{"compound": "PbSb₂Te₄ (10-14) surface", "space_group": "R-3m", "system": "terminated by half a plane of Pb, with Te beneath", "method": "r2SCAN+rVV10", "perpendicular relaxation of the outermost lead atoms away from the slab's central plane [Å]": -0.11}
{"compound": "CaAuAs", "space_group": "P63/mmc", "system": "(10-12) surface, ending in AuAs over 2 Ca", "method": "DFT-r2SCAN", "perpendicular relaxation of the outermost gold atoms away from the slab's central plane [Å]": -0.36, "perpendicular relaxation of the outermost arsenic atoms away from the slab's central plane [Å]": -0.04}
{"compound": "TiGe₂O₆ (11-1) surface", "space_group": "C2/c", "system": "O-terminated, with Ge beneath", "method": "DFT-r2SCAN", "perpendicular relaxation of the outermost oxygen atoms away from the slab's central plane [Å]": -0.12}
{"compound": "LuPt₂Si₂ (112) surface", "space_group": "P4/nmm", "system": "PtSi-terminated, with Lu₂Pt₂Si₂ beneath", "method": "DFT-r2SCAN", "perpendicular relaxation of the outermost silicon atoms away from the slab's central plane [Å]": -0.05, "perpendicular relaxation of the outermost platinum atoms away from the slab's central plane [Å]": -0.27}
{"compound": "SmEr₃S₆ (001) surface", "space_group": "P2₁/m", "system": "S-terminated, with Er beneath", "method": "DFT-r2SCAN", "perpendicular relaxation of the outermost sulfur atoms away from the slab's central plane [Å]": 0.12}
{"compound": "trigonal YOF (01-12) surface", "system": "OF-terminated, with Y beneath", "method": "DFT-r2SCAN", "perpendicular relaxation of the outermost fluorine atoms away from the slab's central plane [Å]": 0.12, "perpendicular relaxation of the outermost oxygen atoms away from the slab's central plane [Å]": -0.09}
{"compound": "Ni₂Ge (11-20) surface", "space_group": "P6₃/mmc", "system": "Ni₂Ge-terminated, with Ni₂Ge beneath", "method": "DFT-r2SCAN", "perpendicular relaxation of the outermost germanium atoms away from the slab's central plane [Å]": 0.18}
{"compound": "orthorhombic GeS", "space_group": "Pnma", "system": "(100) surface, ending in Ge over S", "method": "r2SCAN+rVV10", "perpendicular relaxation of the outermost germanium atoms away from the slab's central plane [Å]": -0.04}
{"compound": "Li₃Sr₂NbN₄ (001) surface", "space_group": "Pnnm", "system": "Li₂SrN₂-terminated, with Li₂Sr₂Nb₂N₄ beneath", "method": "DFT-r2SCAN", "perpendicular relaxation of the outermost nitrogen atoms away from the slab's central plane [Å]": -0.40, "perpendicular relaxation of the outermost strontium atoms away from the slab's central plane [Å]": 0.28, "perpendicular relaxation of the outermost lithium atoms away from the slab's central plane [Å]": -0.27}
{"compound": "Cu(OH)F (100) surface", "space_group": "P2₁/c", "system": "H-terminated, with F beneath", "method": "r2SCAN+rVV10", "perpendicular relaxation of the outermost hydrogen atoms away from the slab's central plane [Å]": 0.00}
{"compound": "calcite-type ScBO₃ (10-17) surface", "system": "terminated by half a plane of ScO₂, with BO beneath", "method": "DFT-r2SCAN", "perpendicular relaxation of the outermost scandium atoms away from the slab's central plane [Å]": -0.57}
{"compound": "MgSi₂B₁₂ (001) surface", "space_group": "Pnma", "system": "MgB₆-terminated, with Si beneath", "method": "DFT-r2SCAN", "perpendicular relaxation of the outermost magnesium atoms away from the slab's central plane [Å]": 0.80}
{"compound": "chalcopyrite-type BeSiP₂ (110) surface", "system": "BeSiP₂-terminated, with BeSiP₂ beneath", "method": "DFT-r2SCAN", "perpendicular relaxation of the outermost beryllium atoms away from the slab's central plane [Å]": -0.39, "perpendicular relaxation of the outermost silicon atoms away from the slab's central plane [Å]": -0.41}
{"compound": "Au₄In (111) surface", "space_group": "C2/m", "system": "Au₄In-terminated, with Au₄In beneath", "method": "DFT-r2SCAN", "perpendicular relaxation of the outermost gold atoms away from the slab's central plane [Å]": -0.01, "perpendicular relaxation of the outermost indium atoms away from the slab's central plane [Å]": 0.21}
{"compound": "NbO2", "space_group": "I41/amd", "system": "(001) surface, ending in NbO2 over NbO2", "method": "DFT-r2SCAN", "perpendicular relaxation of the outermost niobium atoms away from the slab's central plane [Å]": -0.16}
{"compound": "Fe8N", "space_group": "I4/mmm", "system": "(001) surface, ending in half a plane of Fe over Fe", "method": "DFT-r2SCAN", "perpendicular relaxation of the outermost iron atoms away from the slab's central plane [Å]": -0.27}
{"compound": "CaZn₂F₆ (10-11) surface", "space_group": "P-31m", "system": "F-terminated, with F and Zn beneath", "method": "DFT-r2SCAN", "perpendicular relaxation of the outermost fluorine atoms away from the slab's central plane [Å]": -0.06}
{"compound": "Bi₂MgO₄ (31-2) surface", "space_group": "C2/m", "system": "Bi-terminated, with O beneath", "method": "DFT-r2SCAN", "perpendicular relaxation of the outermost bismuth atoms away from the slab's central plane [Å]": -0.12}
{"compound": "TiTe", "space_group": "P63/mmc", "system": "(10-10) surface, ending in Te over 2 Ti", "method": "DFT-r2SCAN", "perpendicular relaxation of the outermost tellurium atoms away from the slab's central plane [Å]": 0.15}
{"compound": "HfTi₆Sn₄ (10-11) surface", "space_group": "R-3m", "system": "terminated by half a plane of Hf, with TiSn beneath", "method": "DFT-r2SCAN", "perpendicular relaxation of the outermost hafnium atoms away from the slab's central plane [Å]": -0.72}
{"compound": "SrBiS₂F (112) surface", "space_group": "P4/nmm", "system": "SrS-terminated, with Bi beneath", "method": "r2SCAN+rVV10", "perpendicular relaxation of the outermost sulfur atoms away from the slab's central plane [Å]": -0.09, "perpendicular relaxation of the outermost strontium atoms away from the slab's central plane [Å]": -0.32}
{"compound": "α-Sn (110) surface", "space_group": "Fd-3m", "system": "terminated by half a plane of Sn, with Sn beneath", "method": "DFT-r2SCAN", "perpendicular relaxation of the outermost tin atoms away from the slab's central plane [Å]": -1.61}
{"compound": "Gd₂CuO₄ (311) surface", "space_group": "Cmce", "system": "terminated by half a plane of O, with 2 O and Gd₂O beneath", "method": "DFT-r2SCAN", "perpendicular relaxation of the outermost oxygen atoms away from the slab's central plane [Å]": -0.44}
{"compound": "La3Ni3Zn", "space_group": "Cmcm", "system": "(001) surface, ending in half a plane of LaNi over La", "method": "DFT-r2SCAN", "perpendicular relaxation of the outermost lanthanum atoms away from the slab's central plane [Å]": -0.20, "perpendicular relaxation of the outermost nickel atoms away from the slab's central plane [Å]": -0.90}